First-principles data

## tetragonal CaPt5P in P4/mmm, tetragonal
r2SCAN meta-GGA results
volume: 16.1 A^3/atom